Relaxed structures from a DFT study of these cases:
- C on Si's site with added F near the interface of nitrided SiO2 on the polar faces of 4H-SiC
- C on Si's site near the interface of nitrided SiO2 on the polar faces of 4H-SiC

They can include metastable forms and reference structures, such as a clean host or a free molecule. Learned potentials proposed many of the starting structures, and made any amorphous part.

A periodic cell (C84FH3N13O62Si121, charge -2, net moment 1 μB), relaxed in r2SCAN:
284
Lattice="11.0972 0 0 -0.4268 11.089 0 -0.4669 -0.38 26.8402" pbc="T T T"
C 7.982 0.695 0.545
C 2.018 2.056 0.713
C 3.285 7.287 0.702
C 0.204 7.942 0.697
C 10.122 2.939 0.799
C 6.338 6.512 0.764
N 4.999 1.381 0.914
C 1.212 5.052 0.862
N 8.369 8.785 0.894
N 5.4 9.559 0.853
N 2.447 10.246 0.932
N 10.537 10.964 0.896
N 7.088 3.601 0.969
N 4.188 4.284 0.97
N 9.247 5.818 1.001
Si 9.72 1.137 1.311
Si 5.024 7.853 1.284
Si 1.991 8.549 1.34
Si 10.042 9.283 1.308
Si 7.091 10.012 1.262
Si 1.57 0.316 1.365
Si 6.679 1.89 1.367
Si 3.753 2.585 1.365
Si 0.755 3.33 1.429
Si 8.773 4.125 1.446
Si 5.841 4.772 1.442
Si 2.939 5.515 1.433
Si 8.048 7.073 1.413
Si 4.145 10.757 1.367
Si -0.163 6.239 1.477
C 1.573 0.377 3.242
C 9.676 1.127 3.214
C 4.993 7.773 3.196
C 1.987 8.501 3.232
C 10.125 9.233 3.217
C 7.126 10.027 3.188
C 4.141 10.729 3.248
C 6.701 1.857 3.254
C 3.706 2.587 3.255
C 0.743 3.328 3.292
C 8.832 4.082 3.309
C 5.854 4.82 3.303
C 2.877 5.564 3.295
C -0.127 6.281 3.322
C 7.975 7.049 3.282
Si 8.837 10.478 3.85
Si 6.272 0.138 3.87
Si 3.282 0.861 3.881
Si 0.297 1.594 3.88
Si 8.401 2.35 3.887
Si 5.415 3.085 3.912
Si 2.452 3.825 3.917
Si 10.548 4.554 3.933
Si 7.556 5.32 3.926
Si 4.588 6.059 3.896
Si 1.582 6.791 3.897
Si 9.686 7.533 3.911
Si 6.704 8.294 3.862
Si 3.707 9.005 3.861
Si 0.72 9.747 3.881
C 6.277 0.132 5.779
C 3.289 0.86 5.767
C 0.298 1.598 5.764
C 8.41 2.344 5.787
C 5.413 3.083 5.81
C 2.45 3.837 5.795
C 10.564 4.553 5.822
C 7.561 5.314 5.808
C 4.597 6.064 5.772
C 1.58 6.804 5.777
C 9.695 7.531 5.799
C 6.702 8.279 5.77
C 3.715 8.997 5.771
C 0.731 9.755 5.794
C 8.838 10.475 5.755
Si 1.59 0.401 6.418
Si 9.69 1.104 6.39
Si 6.699 1.856 6.416
Si 3.693 2.574 6.429
Si 0.755 3.303 6.427
Si 8.842 4.076 6.412
Si 5.847 4.816 6.428
Si 2.884 5.592 6.381
Si -0.117 6.294 6.421
Si 7.984 7.043 6.419
Si 5.002 7.778 6.413
Si 2.006 8.519 6.418
Si 10.123 9.258 6.413
Si 7.131 9.994 6.402
Si 4.141 10.722 6.404
C 2.909 5.686 8.201
C 1.627 0.528 8.337
C 9.669 1.09 8.273
C 6.679 1.863 8.309
C 3.585 2.476 8.3
C 0.805 3.173 8.299
C 8.852 4.075 8.287
C 5.838 4.799 8.312
C -0.115 6.286 8.295
C 7.987 7.04 8.316
C 5.013 7.785 8.31
C 1.995 8.559 8.32
C 10.14 9.275 8.309
C 7.13 9.992 8.302
C 4.149 10.705 8.305
Si -0.102 -0.071 8.935
Si 7.97 0.627 8.93
Si 4.952 1.348 8.924
C 2.021 1.999 8.859
Si 10.124 2.803 8.861
Si 7.129 3.591 8.933
Si 1.238 5.054 8.915
Si 9.286 5.8 8.931
Si 6.267 6.529 8.944
Si 3.295 7.319 8.929
Si 0.299 8.013 8.95
Si 8.421 8.776 8.936
Si 5.43 9.489 8.94
Si 4.07 4.314 8.959
Si 2.43 10.279 8.951
F 2.498 4.002 9.606
C 2.011 2.033 10.567
C 10.078 2.834 10.716
C -0.125 -0.094 10.841
C 7.983 0.635 10.832
C 4.993 1.357 10.826
C 7.15 3.599 10.836
C 1.095 5.181 10.821
C 9.256 5.813 10.843
C 6.281 6.555 10.85
C 8.412 8.785 10.838
C 5.415 9.486 10.848
C 4.234 4.359 10.93
C 3.28 7.282 10.858
C 0.27 8.041 10.868
C 2.427 10.225 10.863
Si 0.733 3.337 11.103
Si 1.586 0.395 11.445
Si 9.704 1.151 11.431
Si 6.695 1.876 11.43
Si 3.7 2.603 11.408
Si 8.87 4.066 11.427
Si 7.985 7.057 11.438
Si 5.905 4.834 11.512
Si 2.844 5.553 11.505
Si -0.155 6.315 11.516
Si 4.983 7.753 11.486
Si 1.984 8.496 11.48
Si 10.112 9.293 11.472
Si 7.117 10.003 11.451
Si 4.139 10.727 11.455
C 0.76 3.301 12.843
C 9.724 1.173 13.338
C 6.683 1.887 13.31
C 3.684 2.603 13.349
C 8.001 7.065 13.316
C 7.11 10.013 13.347
C 8.911 4.053 13.357
C 5.93 4.841 13.432
C 4.969 7.726 13.422
C 1.968 8.489 13.38
C 10.11 9.318 13.395
C 4.137 10.713 13.353
C 1.595 0.42 13.47
C 2.831 5.511 13.456
C -0.137 6.264 13.477
Si 6.252 0.163 13.94
Si 0.364 1.833 13.883
Si 8.408 2.364 13.92
Si 2.221 3.733 13.873
Si -0.359 4.375 13.87
Si 7.679 5.334 13.94
Si 3.686 8.987 13.928
Si 8.803 10.56 13.946
Si 3.33 0.89 13.988
Si 5.419 3.13 13.975
Si 9.675 7.591 13.97
Si 6.698 8.268 13.975
Si 4.56 5.969 14.066
Si 1.568 6.738 14.091
Si 0.719 9.754 14.058
C 0.737 3.3 15.173
H 6.71 8.265 15.458
O 3.626 0.968 15.627
O 8.38 2.2 15.568
O 7.98 5.454 15.56
O 3.495 8.956 15.561
O 8.548 10.745 15.59
N 6.293 0.413 15.695
O 4.563 5.7 15.72
N 9.508 7.792 15.69
N 5.357 3.105 15.75
N 0.738 9.452 15.824
N 1.639 6.819 15.884
Si 7.914 0.763 16.188
Si 5.043 1.465 16.284
H 0.712 3.286 16.262
Si 2.136 8.464 16.293
Si 9.004 6.332 16.445
Si 5.015 4.498 16.729
O 10.373 5.461 16.738
Si -0.615 8.795 16.703
Si 0.623 6.284 17.192
O 6.135 5.16 17.721
O 0.035 7.712 17.745
O 7.912 0.876 17.773
O 3.923 3.943 17.844
O 8.233 6.777 17.771
O 2.586 8.472 17.83
O 9.758 9.707 17.835
O 4.893 1.516 17.909
Si 6.881 6.344 18.524
O 1.173 5.683 18.624
O 5.958 7.67 18.694
O 0.295 0.661 18.825
Si 4.002 2.598 18.755
O 2.515 2.012 18.989
Si 10.015 10.487 19.219
Si 7.624 0.396 19.275
O 6.041 10.339 19.329
Si 2.472 8.876 19.371
O 2.093 10.448 19.421
Si 1.724 0.761 19.588
Si 5.544 8.835 19.743
O 9.012 -0.213 19.796
O 7.433 5.808 19.94
Si 0.683 6.397 20.035
O 3.954 8.78 19.998
O 7.405 1.745 20.136
O 10.139 6.229 20.122
O 1.435 7.859 20.107
O 4.639 2.809 20.218
O -0.376 9.823 20.559
Si 8.804 5.527 20.757
O 8.929 3.896 20.868
O 6.232 8.442 21.144
O 1.391 0.891 21.183
Si 7.918 2.712 21.344
O 1.184 5.669 21.395
Si 5.129 2.618 21.745
Si 0.202 10.683 21.835
O 6.549 3.39 21.908
O 5.448 1.076 22.15
O 8.565 6.143 22.22
O 7.593 10.421 22.152
O 8.652 1.83 22.489
Si 6.603 9.203 22.506
O 3.977 3.117 22.744
O 10.514 0.033 22.78
O 1.267 9.916 22.783
Si 8.958 0.323 23.011
Si 1.281 5.79 23.004
O 5.303 9.812 23.239
O 2.326 6.936 23.443
Si 5.283 0.243 23.535
O 1.831 4.377 23.53
Si 7.723 6.605 23.502
O 7.333 8.161 23.454
O 6.391 5.701 23.662
O -0.115 6.12 23.733
O 3.717 0.239 23.844
Si 3.176 3.659 24.036
Si 2.039 10.369 24.15
O 8.602 -0.004 24.566
O 4.582 7.313 24.653
O 6.142 0.868 24.77
O 4.195 4.678 24.765
Si 5.29 5.862 24.83
O 8.631 6.529 24.811
Si 2.989 7.529 24.79
O 2.59 9.072 24.907
O 1.501 0.137 25.104
O 2.632 2.53 25.051
Si 10.12 6.041 25.111
O -0.064 2.149 25.195
O 8.271 2.355 25.334
O 9.973 4.455 25.441
Si 7.599 0.857 25.535
Si 1.411 1.652 25.691
Si 9.73 2.901 25.833
O 2.527 6.713 26.113
O -0.293 7.141 26.116
O 6.117 5.873 26.202
H 0.791 4.68 26.612

A periodic cell (C84FH3N13O62Si121, charge -3), relaxed in r2SCAN:
284
Lattice="11.0972 0 0 -0.4268 11.089 0 -0.4669 -0.38 26.8402" pbc="T T T"
C 7.981 0.695 0.543
C 2.015 2.057 0.712
C 3.286 7.287 0.704
C 0.205 7.944 0.697
C 10.121 2.942 0.798
C 6.337 6.517 0.765
N 5.397 9.56 0.847
N 4.998 1.385 0.91
C 1.211 5.053 0.859
N 8.367 8.789 0.891
N 2.445 10.246 0.928
N 10.535 10.966 0.896
N 7.084 3.603 0.962
N 4.186 4.286 0.969
N 9.247 5.819 0.997
Si 9.714 1.144 1.313
Si 5.022 7.857 1.285
Si 1.991 8.549 1.341
Si 10.042 9.284 1.31
Si 7.086 10.016 1.26
Si 1.569 0.316 1.368
Si 6.682 1.89 1.37
Si 3.751 2.585 1.367
Si 0.752 3.333 1.427
Si 8.771 4.121 1.448
Si 5.841 4.774 1.442
Si 2.935 5.517 1.434
Si 8.05 7.077 1.415
Si 4.145 10.759 1.37
Si -0.163 6.24 1.479
C 1.574 0.379 3.241
C 9.674 1.127 3.213
C 4.992 7.774 3.195
C 1.986 8.503 3.232
C 10.124 9.232 3.215
C 7.125 10.029 3.186
C 4.141 10.73 3.248
C 6.7 1.859 3.255
C 3.704 2.588 3.254
C 0.741 3.328 3.291
C 8.831 4.083 3.31
C 5.854 4.822 3.3
C 2.876 5.565 3.294
C -0.128 6.282 3.323
C 7.973 7.051 3.281
Si 6.272 0.14 3.866
Si 3.282 0.862 3.878
Si 0.296 1.591 3.879
Si 8.4 2.351 3.88
Si 5.414 3.087 3.911
Si 2.453 3.826 3.916
Si 10.546 4.557 3.931
Si 7.557 5.322 3.923
Si 4.589 6.059 3.896
Si 1.58 6.792 3.892
Si 9.684 7.534 3.909
Si 6.707 8.294 3.861
Si 3.706 9.007 3.858
Si 0.718 9.751 3.88
Si 8.84 10.477 3.85
C 6.28 0.13 5.778
C 3.291 0.859 5.766
C 0.301 1.598 5.763
C 8.413 2.343 5.784
C 5.416 3.082 5.809
C 2.452 3.837 5.794
C 10.566 4.552 5.821
C 7.563 5.312 5.808
C 4.599 6.064 5.771
C 1.582 6.803 5.775
C 9.697 7.53 5.799
C 6.705 8.277 5.769
C 3.718 8.995 5.769
C 0.734 9.754 5.793
C 8.841 10.474 5.755
Si 1.592 0.4 6.417
Si 9.693 1.103 6.389
Si 6.703 1.855 6.414
Si 3.696 2.574 6.428
Si 0.757 3.303 6.425
Si 8.844 4.075 6.41
Si 5.849 4.815 6.427
Si 2.885 5.592 6.381
Si -0.115 6.294 6.42
Si 7.986 7.042 6.418
Si 5.006 7.777 6.411
Si 2.008 8.518 6.415
Si 10.124 9.257 6.412
Si 7.135 9.992 6.4
Si 4.144 10.721 6.402
C 2.91 5.687 8.201
C 1.628 0.528 8.337
C 9.67 1.091 8.275
C 6.68 1.863 8.307
C 3.586 2.476 8.3
C 0.806 3.173 8.299
C 8.854 4.074 8.286
C 5.839 4.8 8.312
C -0.114 6.286 8.296
C 7.989 7.04 8.316
C 5.014 7.785 8.31
C 1.996 8.559 8.318
C 10.141 9.275 8.31
C 7.132 9.992 8.301
C 4.15 10.705 8.304
Si -0.101 -0.07 8.937
Si 7.97 0.626 8.93
Si 4.954 1.348 8.923
C 2.021 2 8.86
Si 10.127 2.803 8.863
Si 7.131 3.592 8.933
Si 1.239 5.053 8.918
Si 9.288 5.8 8.931
Si 6.269 6.53 8.944
Si 3.296 7.321 8.93
Si 0.301 8.014 8.95
Si 8.422 8.777 8.936
Si 5.431 9.49 8.941
Si 4.071 4.315 8.96
Si 2.431 10.279 8.95
F 2.498 4.003 9.607
C 2.011 2.035 10.567
C 10.08 2.837 10.719
C -0.124 -0.092 10.843
C 7.984 0.635 10.831
C 4.996 1.358 10.824
C 7.151 3.6 10.836
C 1.095 5.181 10.826
C 9.257 5.814 10.843
C 8.412 8.787 10.838
C 5.416 9.488 10.849
C 4.235 4.36 10.932
C 6.281 6.557 10.851
C 3.281 7.282 10.857
C 0.272 8.043 10.867
C 2.428 10.223 10.861
Si 0.734 3.338 11.111
Si 1.592 0.397 11.447
Si 9.702 1.155 11.433
Si 6.698 1.876 11.429
Si 3.698 2.6 11.409
Si 8.872 4.066 11.429
Si 7.987 7.058 11.438
Si 7.117 10.005 11.449
Si 5.907 4.835 11.511
Si 2.844 5.555 11.507
Si -0.153 6.317 11.517
Si 4.981 7.756 11.485
Si 1.986 8.496 11.48
Si 10.114 9.292 11.472
Si 4.138 10.728 11.456
C 0.762 3.296 12.852
C 9.723 1.172 13.339
C 6.682 1.885 13.31
C 8.001 7.065 13.318
C 7.112 10.012 13.348
C 3.684 2.603 13.35
C 8.913 4.052 13.361
C 5.931 4.839 13.433
C 4.971 7.724 13.422
C 1.968 8.489 13.383
C 10.112 9.317 13.397
C 4.139 10.71 13.354
C 1.597 0.42 13.468
C 2.832 5.511 13.456
C -0.136 6.262 13.478
Si 6.252 0.161 13.936
Si 0.363 1.824 13.897
Si 8.408 2.363 13.913
Si 2.226 3.733 13.882
Si -0.357 4.373 13.872
Si 7.68 5.333 13.937
Si 3.688 8.986 13.924
Si 8.807 10.559 13.948
Si 3.331 0.889 13.98
Si 5.417 3.129 13.971
Si 9.677 7.59 13.964
Si 6.699 8.267 13.974
Si 4.562 5.968 14.063
Si 1.568 6.736 14.085
Si 0.719 9.758 14.057
C 0.739 3.296 15.182
H 6.711 8.263 15.459
O 3.623 0.966 15.625
O 8.377 2.2 15.566
O 7.976 5.453 15.562
O 3.5 8.948 15.561
O 8.544 10.742 15.594
N 6.292 0.41 15.695
O 4.566 5.703 15.723
N 9.514 7.788 15.69
N 5.358 3.103 15.751
N 0.743 9.45 15.828
N 1.637 6.813 15.886
Si 7.912 0.763 16.182
Si 5.041 1.463 16.277
H 0.713 3.284 16.272
Si 2.139 8.458 16.288
Si 9.002 6.332 16.442
Si 5.014 4.496 16.723
Si -0.611 8.791 16.7
O 10.367 5.46 16.752
Si 0.621 6.283 17.191
O 6.132 5.156 17.726
O 0.036 7.71 17.75
O 7.913 0.879 17.77
O 3.922 3.943 17.844
O 8.229 6.78 17.768
O 2.59 8.466 17.828
O 9.76 9.703 17.835
O 4.889 1.512 17.905
Si 6.878 6.343 18.518
O 1.172 5.682 18.626
Si 4.001 2.595 18.748
O 5.952 7.669 18.694
O 0.289 0.663 18.826
O 2.512 2.012 18.984
Si 10.012 10.486 19.216
Si 7.623 0.396 19.268
O 6.039 10.339 19.326
Si 2.47 8.875 19.365
O 2.087 10.447 19.413
Si 1.721 0.761 19.582
Si 5.541 8.836 19.741
O 9.009 -0.215 19.793
O 7.43 5.811 19.938
Si 0.679 6.399 20.032
O 3.951 8.785 19.999
O 7.403 1.744 20.132
O 10.135 6.231 20.121
O 1.434 7.86 20.107
O 4.634 2.803 20.215
O -0.378 9.825 20.558
Si 8.8 5.528 20.755
O 8.924 3.896 20.863
O 6.23 8.444 21.142
O 1.391 0.893 21.178
Si 7.913 2.711 21.34
O 1.178 5.672 21.395
Si 5.125 2.616 21.742
Si 0.202 10.687 21.834
O 6.544 3.391 21.901
O 5.449 1.076 22.148
O 7.596 10.42 22.149
O 8.561 6.141 22.218
O 8.647 1.83 22.484
Si 6.604 9.204 22.505
O 3.973 3.115 22.74
O 10.512 0.039 22.775
O 1.267 9.92 22.78
Si 8.956 0.325 23.012
Si 1.274 5.793 23.005
O 5.305 9.814 23.236
O 2.316 6.942 23.441
O 7.333 8.158 23.449
Si 5.286 0.245 23.536
O 1.83 4.38 23.523
Si 7.721 6.602 23.503
O 6.389 5.698 23.659
O -0.122 6.119 23.731
O 3.718 0.242 23.837
Si 3.171 3.658 24.034
Si 2.039 10.374 24.149
O 8.599 -0.006 24.563
O 4.577 7.311 24.631
O 6.147 0.87 24.766
O 4.194 4.676 24.757
Si 5.286 5.863 24.829
O 8.629 6.527 24.809
Si 2.986 7.531 24.788
O 2.595 9.075 24.899
O 2.625 2.529 25.043
O 1.5 0.141 25.098
Si 10.117 6.039 25.117
O -0.069 2.144 25.186
O 8.274 2.353 25.327
O 9.972 4.451 25.432
Si 7.603 0.857 25.543
Si 1.405 1.654 25.696
Si 9.731 2.898 25.837
O 2.529 6.715 26.108
O -0.294 7.143 26.112
O 6.111 5.884 26.198
H 0.792 4.682 26.61

A periodic cell (C84FH3N13O62Si121, net moment 1 μB), relaxed in r2SCAN:
284
Lattice="11.0972 0 0 -0.4268 11.089 0 -0.4669 -0.38 26.8402" pbc="T T T"
C 7.989 0.693 0.533
C 2.024 2.054 0.704
C 3.286 7.287 0.694
C 0.209 7.942 0.695
C 10.123 2.932 0.786
C 6.343 6.512 0.753
N 5.006 1.373 0.912
C 1.213 5.054 0.86
N 8.38 8.78 0.891
N 5.409 9.565 0.856
N 2.45 10.246 0.938
N 10.543 10.963 0.897
N 7.097 3.603 0.966
N 4.194 4.282 0.968
N 9.252 5.818 1.01
Si 7.106 10.002 1.249
Si 9.728 1.128 1.303
Si 6.685 1.894 1.337
Si 5.03 7.853 1.273
Si 1.994 8.549 1.337
Si 10.049 9.283 1.303
Si 1.576 0.32 1.356
Si 3.757 2.583 1.353
Si 0.756 3.325 1.411
Si 8.777 4.129 1.432
Si 5.844 4.772 1.435
Si 2.944 5.512 1.423
Si 8.051 7.07 1.408
Si 4.142 10.755 1.354
Si -0.158 6.242 1.473
C 1.577 0.377 3.246
C 9.683 1.126 3.211
C 6.719 1.841 3.218
C 3.709 2.585 3.245
C 4.997 7.775 3.183
C 1.99 8.5 3.237
C 10.13 9.236 3.222
C 7.132 10.021 3.182
C 4.144 10.73 3.243
C 0.733 3.324 3.269
C 8.834 4.081 3.303
C 5.858 4.821 3.3
C 2.88 5.563 3.289
C -0.12 6.279 3.327
C 7.983 7.051 3.284
Si 8.837 10.482 3.846
Si 6.279 0.134 3.87
Si 3.285 0.866 3.885
Si 0.299 1.601 3.88
Si 8.406 2.345 3.886
Si 5.432 3.068 3.882
Si 2.436 3.821 3.891
Si 10.552 4.549 3.933
Si 7.558 5.321 3.928
Si 4.587 6.068 3.896
Si 1.591 6.787 3.913
Si 9.693 7.534 3.914
Si 6.7 8.292 3.858
Si 3.713 9.004 3.861
Si 0.725 9.749 3.889
C 5.466 3.027 5.737
C 2.379 3.824 5.741
C 6.281 0.121 5.777
C 3.284 0.859 5.774
C 0.292 1.599 5.776
C 8.417 2.342 5.785
C 10.555 4.555 5.827
C 7.57 5.321 5.809
C 4.591 6.104 5.76
C 1.579 6.808 5.801
C 9.694 7.538 5.804
C 6.703 8.281 5.771
C 3.712 9.008 5.772
C 0.731 9.763 5.804
C 8.837 10.475 5.756
Si 1.593 0.409 6.433
Si 9.69 1.102 6.393
Si 6.709 1.843 6.404
Si 3.683 2.582 6.436
Si 0.749 3.303 6.43
Si 8.839 4.074 6.414
Si 5.858 4.806 6.438
Si 2.868 5.57 6.416
Si -0.121 6.297 6.418
Si 7.985 7.045 6.423
Si 5.001 7.788 6.412
Si 2.01 8.525 6.426
Si 10.125 9.262 6.417
Si 7.133 9.99 6.403
Si 4.142 10.728 6.404
F 4.173 4.229 7.146
C 9.672 1.106 8.275
C 6.661 1.881 8.307
C 0.85 3.222 8.346
C 8.865 4.077 8.29
C 2.822 5.645 8.343
C -0.131 6.295 8.299
C 7.998 7.066 8.32
C 4.994 7.783 8.317
C 1.994 8.564 8.327
C 10.142 9.289 8.313
C 7.125 10.002 8.303
C 4.138 10.723 8.306
C 1.618 0.55 8.359
C 3.475 2.463 8.411
C 5.932 4.848 8.39
Si -0.102 -0.061 8.949
Si 7.963 0.638 8.937
C 2.055 2.021 8.932
Si 10.137 2.811 8.878
Si 1.18 5.073 8.919
Si 9.273 5.804 8.941
Si 8.427 8.79 8.946
Si 4.943 1.353 8.959
Si 7.157 3.595 8.963
Si 4.107 4.322 8.974
Si 6.295 6.56 8.974
Si 3.279 7.319 8.98
Si 0.299 8.025 8.959
Si 5.424 9.493 8.951
Si 2.428 10.287 8.965
C 2.019 2.081 10.559
C 10.075 2.837 10.724
C -0.122 -0.089 10.848
C 7.978 0.64 10.836
C 4.987 1.368 10.844
C 1.157 5.116 10.774
C 9.267 5.807 10.845
C 8.413 8.789 10.842
C 7.14 3.598 10.853
C 4.142 4.347 10.883
C 6.275 6.566 10.867
C 3.279 7.292 10.885
C 0.278 8.027 10.868
C 5.411 9.495 10.853
C 2.422 10.243 10.871
Si 0.734 3.33 11.111
Si 9.698 1.152 11.448
Si 3.679 2.611 11.42
Si 8.862 4.069 11.45
Si 1.581 0.418 11.464
Si 6.692 1.88 11.456
Si 5.861 4.835 11.491
Si 2.838 5.555 11.508
Si -0.125 6.285 11.499
Si 7.988 7.059 11.454
Si 4.983 7.766 11.516
Si 1.979 8.511 11.502
Si 10.114 9.29 11.486
Si 7.115 10.008 11.466
Si 4.135 10.735 11.476
C 0.757 3.303 12.845
C 9.72 1.174 13.345
C 6.679 1.887 13.322
C 3.674 2.607 13.345
C 8 7.064 13.318
C 8.906 4.053 13.365
C 5.906 4.839 13.407
C 2.823 5.511 13.444
C 4.967 7.733 13.437
C 1.965 8.495 13.386
C 10.109 9.317 13.396
C 7.107 10.014 13.353
C 4.134 10.717 13.363
C 1.591 0.426 13.472
C -0.126 6.255 13.451
Si 0.358 1.838 13.891
Si 8.403 2.365 13.939
Si 2.214 3.736 13.881
Si -0.362 4.376 13.879
Si 7.666 5.334 13.939
Si 3.681 8.992 13.947
Si 6.25 0.165 13.96
Si 3.327 0.894 14.002
Si 5.412 3.132 13.985
Si 9.677 7.586 13.971
Si 6.699 8.27 13.991
Si 8.8 10.559 13.958
Si 4.552 5.971 14.071
Si 1.566 6.74 14.099
Si 0.714 9.754 14.073
C 0.735 3.303 15.175
H 6.716 8.267 15.472
O 3.625 0.978 15.629
O 8.38 2.198 15.579
O 7.961 5.454 15.553
O 3.484 8.964 15.57
O 8.546 10.745 15.594
N 6.291 0.416 15.704
N 5.352 3.11 15.748
O 4.551 5.695 15.713
N 9.507 7.782 15.682
N 0.73 9.45 15.826
N 1.634 6.816 15.877
Si 7.914 0.761 16.208
Si 5.043 1.471 16.298
H 0.71 3.289 16.263
Si 2.129 8.461 16.308
Si 8.995 6.324 16.445
Si 5.008 4.502 16.74
O 10.37 5.453 16.712
Si -0.626 8.79 16.709
Si 0.616 6.274 17.193
O 6.132 5.166 17.716
O 0.03 7.702 17.736
O 7.91 0.874 17.786
O 3.913 3.943 17.842
O 8.232 6.772 17.767
O 2.583 8.453 17.836
O 9.745 9.7 17.834
O 4.895 1.525 17.915
Si 6.88 6.344 18.53
O 1.167 5.672 18.617
O 5.96 7.671 18.691
O 0.298 0.646 18.819
Si 3.996 2.602 18.765
O 2.514 2.005 18.989
Si 10.013 10.479 19.221
Si 7.623 0.391 19.292
O 6.039 10.336 19.337
Si 2.473 8.866 19.38
O 2.096 10.438 19.413
Si 1.725 0.75 19.586
Si 5.544 8.83 19.747
O 9.015 -0.217 19.804
O 7.436 5.804 19.941
Si 0.685 6.385 20.036
O 3.955 8.77 20.003
O 7.405 1.742 20.147
O 10.143 6.221 20.12
O 1.435 7.845 20.107
O 4.638 2.822 20.222
O -0.374 9.807 20.554
Si 8.807 5.523 20.758
O 8.932 3.895 20.876
O 6.237 8.431 21.145
O 1.394 0.876 21.181
Si 7.923 2.711 21.351
O 1.191 5.655 21.396
Si 5.133 2.62 21.746
Si 0.204 10.667 21.828
O 6.554 3.385 21.921
O 5.437 1.073 22.146
O 8.573 6.148 22.221
O 7.581 10.426 22.153
O 8.661 1.829 22.497
Si 6.599 9.2 22.503
O 10.517 0.016 22.777
O 3.985 3.121 22.752
O 1.267 9.9 22.784
Si 8.965 0.317 22.998
Si 1.293 5.782 23
O 5.294 9.802 23.235
O 2.349 6.922 23.442
Si 5.275 0.234 23.523
O 1.832 4.372 23.549
Si 7.728 6.614 23.496
O 7.333 8.168 23.462
O 6.395 5.708 23.662
O -0.098 6.128 23.737
O 3.713 0.23 23.855
Si 3.184 3.66 24.038
Si 2.035 10.357 24.146
O 8.617 -0.004 24.563
O 4.59 7.316 24.699
O 6.137 0.857 24.767
O 4.199 4.679 24.78
Si 5.298 5.86 24.829
O 8.634 6.535 24.811
Si 2.992 7.526 24.788
O 2.578 9.063 24.922
O 1.499 0.128 25.109
O 2.646 2.529 25.062
Si 10.123 6.047 25.098
O -0.059 2.156 25.196
O 8.264 2.356 25.332
Si 7.598 0.854 25.504
O 9.972 4.463 25.453
Si 1.418 1.648 25.67
Si 9.726 2.904 25.809
O 2.518 6.708 26.117
O -0.292 7.139 26.125
O 6.137 5.859 26.204
H 0.788 4.688 26.61
